Calculated properties

Task: estimate the derived from perturbation theory for the dielectric response (r2SCAN) result for LiTaN2 [I41/amd].
Answer: largest principal refractive index 3.25 and largest principal Born effective charge of Ta 8.81 e

Task: estimate the derived from perturbation theory for the dielectric response (r2SCAN) result for monoclinic V2Mo2O11 [C2].
Answer: largest principal refractive index 2.60 and largest principal Born effective charge of Mo 10.58 e

Q: What does derived from perturbation theory for the dielectric response (r2SCAN) give for monoclinic ScICl4 [C2/m]?
A: The largest principal refractive index is 2.24 and the largest principal Born effective charge of Sc is 4.79 e.

Task: estimate the derived from perturbation theory for the dielectric response (r2SCAN) result for AgTaOCl4 [C2].
Answer: largest principal refractive index 2.13 and largest principal Born effective charge of Ta 9.79 e

Task: estimate the derived from perturbation theory for the dielectric response (r2SCAN) result for rhombohedral ordered PbTe0.5Se0.5 [R-3m].
Answer: largest principal refractive index 4.53 and mean Born effective charge Z* of lead 5.29 e

Q: What does derived from perturbation theory for the dielectric response (r2SCAN) give for ZrNI [P21/c]?
A: The largest principal refractive index is 2.65 and the largest principal Born effective charge of Zr is 6.63 e.

Q: What does derived from perturbation theory for the dielectric response (r2SCAN) give for tetragonal Tl2InTaTe4 [I-42m]?
A: The largest principal refractive index is 3.35 and the mean Born effective charge Z* of thallium is 2.30 e.

Q: What does derived from perturbation theory for the dielectric response (r2SCAN) give for Rb2PdSe2 [Immm]?
A: The largest principal refractive index is 2.91 and the mean Born effective charge Z* of palladium is 0.67 e.

Q: What does derived from perturbation theory for the dielectric response (r2SCAN) give for rhombohedral Bi2GeSe4 [R-3m]?
A: The largest principal refractive index is 4.67 and the mean Born effective charge Z* of germanium is 5.14 e.

Q: What does derived from perturbation theory for the dielectric response (r2SCAN) give for BiSeI [Pmmn]?
A: The largest principal refractive index is 4.63 and the mean Born effective charge Z* of bismuth is 6.01 e.

Task: estimate the derived from perturbation theory for the dielectric response (r2SCAN) result for 2H-SnS2 [P-3m1].
Answer: largest principal refractive index 2.74 and mean Born effective charge Z* of tin 3.86 e

Q: What does derived from perturbation theory for the dielectric response (r2SCAN) give for monoclinic RuPdP4 [P2_1]?
A: The largest principal refractive index is 5.02 and the mean Born effective charge Z* of palladium is -2.86 e.

Q: What does derived from perturbation theory for the dielectric response (r2SCAN) give for monoclinic molybdic oxide [Pm]?
A: The largest principal refractive index is 2.44 and the largest principal Born effective charge of Mo is 9.49 e.

Q: What does derived from perturbation theory for the dielectric response (r2SCAN) give for tetragonal NaBiSe2 [I4_1/amd]?
A: The largest principal refractive index is 5.01 and the mean Born effective charge Z* of bismuth is 7.95 e.

Task: estimate the derived from perturbation theory for the dielectric response (r2SCAN) result for beta-SnS [Cmcm].
Answer: largest principal refractive index 4.51 and mean Born effective charge Z* of tin 4.50 e

Q: What does derived from perturbation theory for the dielectric response (r2SCAN) give for monoclinic vanadia [C2/c]?
A: The largest principal refractive index is 3.10 and the largest principal Born effective charge of V is 8.49 e.

Q: What does derived from perturbation theory for the dielectric response (r2SCAN) give for monoclinic TaOI2 [C2/m]?
A: The largest principal refractive index is 2.84 and the largest principal Born effective charge of Ta is 8.98 e.

Q: What does derived from perturbation theory for the dielectric response (r2SCAN) give for monoclinic Pb2HgS2I2 [C2/m]?
A: The largest principal refractive index is 2.71 and the mean Born effective charge Z* of lead is 3.49 e.

Task: estimate the derived from perturbation theory for the dielectric response (r2SCAN) result for WMoO6 [Pc].
Answer: largest principal refractive index 2.56 and largest principal Born effective charge of Mo 9.78 e